Computed values

optB88-vdW//rev-vdW-DF2 gives Rh(CH3C(O)CHC(CH2)O) adsorbed on Si-terminated MnP-type RhSi(011) (axes b < a < c) (remark: the same calculation in rev-vdW-DF2 missed its lab check) a formation energy taking Rh(s), CH₄(g), H₂O(g) and H₂(g) as the reference states of 4.13 eV.

r2SCAN+rVV10 predicts that atomic N adsorbed on hydroxylated monoclinic HfO2(-111), with 2.3 terminal OH and 2.3 bridging OH per nm² (θ = 0.76 nm⁻²) (remark: a bond of the surface opens) has a shortest bond length between an N atom of the adsorbate and an Hf atom of the surface of 2.20 Å and a shortest bond length between an N atom of the adsorbate and an O atom of the surface of 1.34 Å.

r2SCAN molecular dynamics gives the recoil ejection of O from the surface of Cl-covered α-cristobalite SiO₂(101) (4.9 Cl atoms/nm²) (1.63 nm² slab at 0 K, O launched at 11.28 eV along the outward normal from 1.87 Å below the top atom, 2 bonds to substrate Si, single run) a PE gain (t = 90.35 fs) of 9.17 eV, a PE gain (t = 117.35 fs) of 9.16 eV and a PE gain (t = 141.35 fs) of 9.46 eV.

ωB97X-D3(BJ) gives gaseous Rh(SiH2Cl)Cl2 a magnitude of the dipole moment of 1.75 D.